First-principles data

* Cd2Hg2Se2STe (Pm): Stillinger-Weber (force field) VRH shear modulus G 23.68 GPa, VRH-averaged elastic modulus E 61.61 GPa, ω_max(Γ) of the simulation cell 342.7 1/cm, enthalpy of mixing ΔH_mix from the Pm end members Cd2Hg2Se3Te and Cd2Hg2S3Te 6.639 meV/atom, Hill-averaged Poisson ratio 0.301, longitudinal wave speed c_L in a polycrystal 3.477 km s⁻¹
* beryllium magnesium mercury selenide Be2MgHgSe4 (I-4): WC calculated energy band gap 1.65 eV
* MoPt (Pmma), -2.4% biaxial strain in the (010) plane, other dimensions held: SevenNet-l3i5 (machine-learned potential) (remark: without LO-TO splitting) highest Γ-point phonon frequency 219 1/cm
* Ir-Ru-Cu-Al compound IrRuCuAl (F-43m): SCAN heat of formation -0.31 eV per atom
* LiSr2NSe (P4/mmm): DFT (PBEsol) elastic stiffness constant C44 31.36 GPa, Hill-averaged Poisson ratio 0.206, longitudinal wave speed c_L in a polycrystal 5.002 km s⁻¹, shear sound speed (polycrystalline) 3.044 km s⁻¹, elastic Debye temperature θ_D 362.6 K
* La2PtAu (R3m): LDA+SOC heat of formation -0.84 eV per atom
* Ca2SnSe2S2 (Pbam): HISS (remark: doubtful) orientationally averaged effective hole mass (harmonic average) 0.824 m0
* calcium gold fluoride CaAuF5 (P-1), (001) biaxial strain, ε = -1%: vdW-DF-cx calculated energy band gap 2.45 eV
* Mn-Pd-Pb compound MnPd2Pb (Fm-3m): HSE06 hybrid DFT lowest optical phonon frequency at Γ (imaginary shown as negative) 89.38 1/cm
* monoclinic Nb6C5 (C2/m): r2SCAN meta-GGA heat of formation -0.75 eV per atom
* ZrIrCoAl (F-43m): HSE12s DOS within ~0.2 eV of E_F 0.214 states/eV per atom, near-E_F spin polarization 99.95 %, VRH shear modulus G 90.82 GPa, VRH-averaged elastic modulus E 233.4 GPa, elastic stiffness constant C11 273.5 GPa, elastic stiffness constant C12 134.3 GPa
* InAl2PAs2 (I-4m2), under 2 GPa: DFT (PBEsol) (remark: without LO-TO splitting) highest Γ-point phonon frequency 407 1/cm
* RbHS (I4mm), at the lattice parameters of CsHS: PBE0 calculated smallest direct gap 4.413 eV
* palladium nickel silicide PdNiSi4 (R-3m): HSE06 hybrid DFT lowest optical phonon frequency at Γ (imaginary shown as negative) 64.36 1/cm
* gold aluminum sulfide AuAlS2 (I-42d): PET-OMAD-S (machine-learned potential) heat of formation -0.59 eV per atom
* sodium silver zinc sulfide NaAgZnS2 (P3m1): BEEF-vdW mean atomic volume 21.1 Å^3/atom